Computed values

| Crystal | Space group | Functional | Remark | Transverse speed of sound in a polycrystal [km/s] | Elastic Debye temperature [K] |
|---|---|---|---|---|---|
| BAl4As4Sb | Imm2 | r2SCAN | - | 3.356 | 394.9 |
| TiSnPt2S7Te | Cm | PBEsol | - | 2.072 | 248.3 |
| Fe4As3PTe4 | P1 | MACE-MPA-0 (machine-learned potential) | - | 3.065 | 384.6 |
| Ru4Zr3Ge | Im-3m | PET-OMat-S (machine-learned potential) | - | 2.962 | 387.4 |
| CuHg2GaTe3S | Cm | PBEsol | - | 1.649 | 181.5 |
| Cd2MgSeTe2 | Imm2 | r2SCAN | - | 1.717 | 180.5 |
| MgZn7Ge4 | P-43m | PBEsol | - | 1.958 | 250.6 |
| Ta6Mn4CoPd | I4/mmm | PBEsol | - | 2.196 | 303.5 |
| AlIn3SnO8 | Cm | PBEsol | - | 2.818 | 394.4 |
| SnSi4 | Imma | PBEsol | - | 3.335 | 393.0 |
| YLu3Ni4Sb4 | P-43m | PET-OMat-S (machine-learned potential) | - | 2.676 | 321.1 |
| HfSi2O6 | Cm | PBEsol | - | 3.749 | 583.6 |
| Sc6Co3In2Ga | Cmmm | r2SCAN | doubtful | 3.099 | 386.9 |
| KRbH2I4 | I422 | BEEF-vdW | - | 1.169 | 114.1 |
| Ti6FeRuRh4 | I4/mmm | SevenNet-l3i5 (machine-learned potential) | doubtful: it relaxed to a cell whose proportions differ from the given one's by over 8% | 1.904 | 262.8 |
| YInSi2O7 | C2 | PET-OMAD-S (machine-learned potential) | - | 3.612 | 519.4 |